DFT results

According to transition-state theory on HSE06-D3(BJ)//r²SCAN+rVV10, the reaction Cl* + H* → HCl(g) (recombinative desorption) with one atom from each of two neighbouring top atoms that aren't dimerised (SiH-Cl and SiH-H) on otherwise hydrogen-covered silicon (001)-(2×1) surface (2.36 nm² supercell) (remark: r2SCAN+rVV10 missed its lab check on barriers; a lower path may exist) has a log₁₀ of the first-order rate constant for barrier crossing at 400 °C, in s⁻¹ of -3.0, a log₁₀ of the first-order rate constant for barrier crossing at 600 °C, in s⁻¹ of 0.7, a log₁₀ of the first-order rate constant for barrier crossing at 800 °C, in s⁻¹ of 3.0 and a log₁₀ of the first-order rate constant for barrier crossing at 1000 °C, in s⁻¹ of 4.6. According to transition-state theory on rev-vdW-DF2//r²SCAN+rVV10, the reaction O-SiCl3* + H2O → O-SiCl2(OH)* + HCl (co-reactant's ligand exchange; following O-H* + SiCl4 → O-SiCl3* + HCl; the grafted Si is bonded to one O of the surface) on amorphous SiO2 with 4.1 OH/nm² (1.45 nm² supercell) (remark: r2SCAN+rVV10 missed its lab check on barriers; a higher saddle may lie on the way; one patch of a glass that a learned potential made) has a log10[k(300 °C)/s⁻¹], starting from the adsorbed state of 4.1 and a log10[k(400 °C)/s⁻¹], starting from the adsorbed state of 5.0.